First-principles data

We ran DFT (PBEsol) on titanium tungsten molybdenum silicide (TiWMo2Si8) [Pmmm] and found that its θD^el is 695.5 K. We ran AM05 on indium aluminum selenide (InAlSe2) [R3m] and found that its ΔEf is -0.6 eV atom⁻¹. We ran DFT (r2SCAN) on palladium platinum sulfide (PdPt3S4) [C2/m] (remark: without LO-TO splitting) and found that its top zone-centre optical mode is 367 cm^-1. When TaCu5 [Cmmm] is calculated with DFT (r2SCAN), the lowest optical phonon frequency at Γ (imaginary shown as negative) is 98.25 cm^-1. We ran r2SCAN+SOC on LaRh2Si2N [I4/mmm] and found that its ΔEf is -1.3 eV atom⁻¹. When V5Al [Cmmm] (on the lattice of Nb5Al) is calculated with DFT (r2SCAN), the computed VBM–CBM gap is 0.0 eV. When intermetallic Mg2LaAg [F-43m] is calculated with DFT (PBEsol), the resistivity ρ at 300 K is 37 μΩ·cm. We ran DFT (r2SCAN) on indium gallium aluminum nitride (InGa2Al3N6) [P3m1] and found that its average volume per atom is 12 Å3/atom. When lithium tin bromide (LiSnBr3) [P21/m] is calculated with DFT (r2SCAN), the shortest Br–X distance (X in the first shell) is 2.531 Å and the longest Br bond length in the first coordination shell is 3.082 Å. We ran DFT (PBEsol) on hafnium niobium titanium nitride (HfNbTi2N2) [Pm] and found that its resistivity ρ at 300 K is 38 μΩ·cm. We ran DFT (r2SCAN) on tin lead silicide (Sn2Pb3Si3) [Cmm2] (+1% biaxial strain parallel to (001)) (remark: without LO-TO splitting) and found that its top zone-centre optical mode is 360 cm^-1. When HSbS2 [C2/m] (+0.8% biaxial strain parallel to (010)) is calculated with r2SCAN+D3(BJ), the elastic strain energy is 0.335 meV per atom and the mean in-plane normal stress in the tension-positive convention is 0.317 GPa.